Formula  Space group  Theory  Result
Sr6Cr2RuO12  P-1, no. 2  r2SCAN+U  mean Bader effective charge Q_B of Sr 1.59 e; mean Bader effective charge Q_B of Cr 1.98 e; mean Bader effective charge Q_B of Ru 2.06 e; mean Bader effective charge Q_B of O -1.30 e
CrFe4Rh5  P4/mmm, no. 123  r2SCAN  mean Bader effective charge Q_B of Cr 0.92 e; mean Bader effective charge Q_B of Fe 0.68 e; mean Bader effective charge Q_B of Rh -0.73 e
Ti3Mn  Immm, no. 71  r2SCAN  mean Bader effective charge Q_B of Ti 0.66 e; mean Bader effective charge Q_B of Mn -1.99 e
Hf5Rh2In4  Pbam, no. 55  r2SCAN  mean Bader effective charge Q_B of Hf 1.26 e; mean Bader effective charge Q_B of Rh -1.83 e; mean Bader effective charge Q_B of In -0.66 e
CsPb2PuO6  R3, no. 146  r2SCAN+U  mean Bader effective charge Q_B of Cs 0.87 e; mean Bader effective charge Q_B of Pb 1.39 e; mean Bader effective charge Q_B of Pu 2.74 e; mean Bader effective charge Q_B of O -1.06 e
Y5NiS4  C2/m  r2SCAN  mean Bader effective charge Q_B of Y 1.72 e; mean Bader effective charge Q_B of Ni -2.16 e; mean Bader effective charge Q_B of S -1.62 e
FeW3(PO4)6  P1, no. 1  r2SCAN+U  mean Bader effective charge Q_B of Fe 2.12 e; mean Bader effective charge Q_B of W 3.06 e; mean Bader effective charge Q_B of P 3.92 e; mean Bader effective charge Q_B of O -1.45 e
L21 Ni2ZnGe  -  r2SCAN  mean Bader effective charge Q_B of Ni -0.19 e; mean Bader effective charge Q_B of Zn 0.38 e; mean Bader effective charge Q_B of Ge -0.01 e
CsTl2AsO4  Imm2, no. 44  r2SCAN  mean Bader effective charge Q_B of Cs 0.86 e; mean Bader effective charge Q_B of Tl 0.73 e; mean Bader effective charge Q_B of As 2.76 e; mean Bader effective charge Q_B of O -1.27 e
Sr3InAlSn2  Imm2  r2SCAN  mean Bader effective charge Q_B of Sr 1.36 e; mean Bader effective charge Q_B of In -1.04 e; mean Bader effective charge Q_B of Al 0.44 e; mean Bader effective charge Q_B of Sn -1.74 e
KHSi2O5  Pnma, no. 62  r2SCAN  mean Bader effective charge Q_B of K 0.89 e; mean Bader effective charge Q_B of H 0.65 e; mean Bader effective charge Q_B of Si 3.34 e; mean Bader effective charge Q_B of O -1.64 e
Ru5PdGa6  Immm, no. 71  r2SCAN  mean Bader effective charge Q_B of Ru -0.59 e; mean Bader effective charge Q_B of Pd -0.53 e; mean Bader effective charge Q_B of Ga 0.58 e